Crystal & Case & Theory & Remark & ¹⁷O quadrupole coupling constant (C_Q) [MHz] \\
\hline
low-density amorphous InGaZnO₄ (4.75 g/cm³) & O atom (bonded to 3 In and 1 Zn at 1.99 to 2.19 Å), defect-free, quenched sample 6 & r²SCAN with semicore states & such values missed their lab check; a learned potential made the glass & 2.72 \\